First-principles data

| formula | symmetry | case | method | remark | result |
|---|---|---|---|---|---|
| perovskite SrVO₃ | - | spins ferromagnetic | DFT (PBE) | - | mean density of states in a window of roughly ±0.4 eV centred on EF 0.346 states/eV per atom; spin polarization near the Fermi level 17.44 % |
| tetragonal CuZnO₂ | P4/nmm | - | DFT (PBE) | - | mean density of states in a window of roughly ±0.4 eV centred on EF 0.295 states/eV per atom |
| triclinic GaSiGe₂ | P1̄ | - | DFT-LDA | doubtful | mean density of states in a window of roughly ±0.4 eV centred on EF 0.339 states/eV per atom |
| orthorhombic Nb₂Mo₂Ge₃Si₅ | Amm2 | - | RPBE | - | mean density of states in a window of roughly ±0.4 eV centred on EF 0.305 states/eV per atom |
| rhombohedral Li₃Ni₃AgO₈ | R3̄m | at 5 GPa | DFT (PBE) | - | mean density of states in a window of roughly ±0.4 eV centred on EF 0.474 states/eV per atom; spin polarization near the Fermi level 43.28 %; highest spin magnetic moment among all atomic sites 0.614 μ_B |
| trigonal Ga₂AlN₂P | P3m1 | - | DFT (PBE) | - | mean density of states in a window of roughly ±0.4 eV centred on EF 0.066 states/eV per atom |
| orthorhombic TaNb₂C₃ | Cmmm | on the lattice of TaNb2N3 | DFT (PBEsol) | - | mean density of states in a window of roughly ±0.4 eV centred on EF 0.317 states/eV per atom |
| trigonal LiNbO₂ (lithium niobite) | P3m1 | - | r2SCAN meta-GGA | - | mean density of states in a window of roughly ±0.4 eV centred on EF 0.262 states/eV per atom |
| hexagonal TaNbC₂ | P6̄ | at 2.5 GPa | RPBE | - | mean density of states in a window of roughly ±0.4 eV centred on EF 0.532 states/eV per atom |
| monoclinic Ir₂WTiO₈ | Pm | - | PW91 | - | mean density of states in a window of roughly ±0.4 eV centred on EF 0.410 states/eV per atom |
| monoclinic WSeTe | Pm | +2% biaxial strain in the (001) plane, other dimensions held | optB88-vdW | - | mean density of states in a window of roughly ±0.4 eV centred on EF 0.304 states/eV per atom; energy relative to the unstrained structure 12.36 meV atom⁻¹; mean in-plane stress σ∥ (positive = tensile) 3.632 GPa |
| rhombohedral CuMn₄O₈ | R3̄m | on the lattice of LiMn4O8 | DFT (PBEsol) | doubtful | mean density of states in a window of roughly ±0.4 eV centred on EF 0.395 states/eV per atom; spin polarization near the Fermi level -73.65 % |